DFT results

Calculations on an unsupported (110) slab of rutile GeO2 (space group P42/mnm) containing 2 cation layers (clean surface) with HSE06 on r²SCAN+rVV10 geometries (remark: not checked against measurements; the k-mesh can miss a band edge) yield an ionisation potential averaged over the two faces of 9.34 eV, a mean electron affinity of the two faces of 5.62 eV and a theoretical energy gap (counting any surface states) of 3.7 eV.
With LC-ωPBE + transition-state theory with a kT/h prefactor, we obtain for a near-interface N dangling bond back-bonded to two Si for Si3N4 on polar GaN faces (5.2 Å into the amorphous Si3N4 from interface 1, the Ga face, (0001), of GaN against Si3N4, total charge 0, reaction: N• + H2 → N-H + H) (remark: one path at one site in one model; not checked against measurements) a log10 of the ZPE-corrected forward rate constant in s⁻¹ at 125 °C of 5.7, a log10 of the ZPE-corrected forward rate constant in s⁻¹ at 400 °C of 8.9, a log10 of the reverse-reaction rate per second with zero-point vibrational energy correction, 125 °C of 1.1 and a log10 of the reverse-reaction rate per second with zero-point vibrational energy correction, 400 °C of 6.2.
With optB86b-vdW on r²SCAN geometries, we obtain for vacancy-mediated migration of Li in titanium trialuminide (I4/mmm, No. 139) (substitutional on the Al site, paired with V_Al) (remark: not checked against measurements; the host rearranges differently round the pair and the lone vacancy) a solute–vacancy binding enthalpy at 0 K (positive when the pair is bound) of 0.41 eV.
With r²SCAN+rVV10, we obtain for vacancy-compensated Ca-doped Pca2₁ Hf0.5Zr0.5O2, Ca on 3.12% of cation sites and vacancies on 1.56% of O sites (ε = 0% (biaxial), (001) film, Zr16Hf15CaO63 SQS supercell, uniform P reversal, oxygen moving across the cation planes via a Pbcm structure) a transition-state cell volume normalized per cation site of 32.92 Å³ and a theoretical energy gap (at the transition state) of 3.8 eV.
With DFT-LDA, we obtain for wz-AlN with a cation-site Sc concentration of 16.7% (Al40Sc8N48 SQS (one configuration), (0001) film strained biaxially by +1%, homogeneous +P to -P or reverse switching through the layered hexagonal structure) a half of the polarisation reversal 2P_s along the c-axis of 117.6 μC/cm2.
Calculations on an atomic H adsorbate on the Al termination of RuAl(100) after preadsorption of CH3 to a surface density of 5.6 per nm² (surface cell area 1.07 nm²) with RPBE//rev-vdW-DF2 (remark: the same calculation in rev-vdW-DF2 missed its lab check on clean surfaces) yield a ΔEf (vs. H2(g)) of -0.09 eV and an adsorption energy difference from the bare surface (positive if weaker) of 0.07 eV.
With r2SCAN meta-GGA, we obtain for an O atom (bonded to 3 Ga; 3.68 Å from the defect) at interstitial H (charge -1; as a hydroxyl; nearest metals Ga at 2.4 Å, Ga at 2.4 Å, Ga at 2.8 Å, Ga at 3.2 Å and Ga at 3.4 Å) in amorphous Ga2O3 (remark: not checked against measurements; a learned potential made the glass; metals trap two of the electrons, and in HSE06 such forms are almost never as stable as charge +1; includes a lasting rearrangement of the glass; without the cell's charged background, about 0.2 eV higher per unit of positive charge; with the core hole its sign may differ) an initial-state ΔBE(O 1s) vs. the O mean in the defect-free film of -0.26 eV and an O 1s BE shift (initial state only, same atom, defective minus pristine) of 0.24 eV.
With CCSD(T)//PBE0-D3(BJ), we obtain for the gas-phase reaction Ir(iPr-amd)(CO)2 + NH3 → Ir(NH2)(CO)2 + HiPr-amd (iPr-amd: N,N'-diisopropylacetamidinato) (remark: not checked against measurements; the saddle lies below the separated products; the barrier from the reactants' complex may be much higher) a one-step barrier height in enthalpy at 298 K with respect to the free reactants of 10.2 kJ/mol.
Calculations on the aqueous cleavage of the Si-O bond of Si(OH)F2-OSiH3 (a cluster model of SiO2) by F⁻ (no further explicit waters, etchant at 1 mol/L, associative path) with ωB97M-V/SMD//B3LYP-D4 (remark: this method missed its lab check; with so few waters the separated reactants lie too high, so the etchant seems too reactive) yield an electronic energy change on forming the reactant complex from the isolated reactants of -79.5 kJ/mol, an Eel(TS1) − Eel(separated reactants) for Si–F bond formation with H transfer of -66.8 kJ/mol, an electronic energy change on forming the intermediate adduct from the isolated reactants of -131.3 kJ/mol, an electronic energy of TS2 (Si-O bond cleavage and H transfer) relative to the separated reactants of -31.0 kJ/mol and a relative electronic energy of the product complex (separated reactants set to zero) of -77.3 kJ/mol.
Calculations on an ordered monolayer of the phosphonic acid C11H25O3P (R-PO(OH)2 → RPO3H* + ½ H2, R = undecyl) on pristine (110) facet of Mo (coverage 4.77 molecules nm⁻², 1 per surface cell) with rev-vdW-DF2 (remark: not checked against measurements) yield a reaction energy per molecule relative to the uncoated surface and gas-phase molecules (negative = favorable) of -3.68 eV, a reaction energy per unit area relative to the uncoated surface and gas-phase molecules (negative = favorable) of -17.6 eV/nm² and a φ (uncoated substrate) of 4.83 eV.
Calculations on zinc blende GaN with Er on 50% of the cation sites (stress-free, one quasi-random Ga24Er24N48 cell) with r²SCAN+rVV10 yield an average AIM (Bader) charge of Ga of 1.58 e, an average AIM (Bader) charge of Er of 1.88 e and an average AIM (Bader) charge of N of -1.73 e.
With rev-vdW-DF2, we obtain for CH3CH2CH2CH3* → CH3CH2CH2CH2* + H* on N/Ti-terminated TiN(100) (remark: this method missed its lab check) an Ea from the adsorbed reactant of 1.49 eV and an energy of the activated complex relative to the reactant in the gas phase of 1.07 eV.
With r2SCAN meta-GGA, we obtain for the complex formed by substitutional N on the O site and H in an interstitial position in A-type lanthanum sesquioxide (charge 0, on the O site with 6 La at 2.73 Å, atom: N with 1 H at 1.02 Å, 6 La at 2.68 to 2.88 Å and 6 O at 3.11 to 3.18 Å, part of the defect) a N Bader charge q (ground state) of -1.59 e.
Calculations on the reaction Nb(CH3)2Cl* → Nb(CH3)2* + Cl* on Si-terminated NbSi2(10-12) with harmonic transition-state theory on RPBE//rev-vdW-DF2 (remark: a bond is so stretched that an adsorbate may be little more than its pieces) yield a log10 of the reverse rate constant in s⁻¹ at 300 °C, per site at unit coverages of 9.6.
Calculations on direct dissociation of SiC* to adsorbed C and adsorbed Si over Ru(10-15) with rev-vdW-DF2 (remark: not checked against measurements) yield a surface reaction energy ΔE, each adsorbate in its own cell of -0.95 eV.
With r²SCAN+rVV10//rev-vdW-DF2, we obtain for the (100) facet of HfN, Hf/N-terminated, with adsorbed OH (surface cell area 1.03 nm²) (remark: not checked against measurements; the surface itself rearranges; lies above a mixture of thinner and denser layers in rev-vdW-DF2; the program warned about an electronic state) an average formation energy per adsorbate at a coverage of 10.7 nm⁻², relative to gas-phase H2O and H2 of -2.00 eV.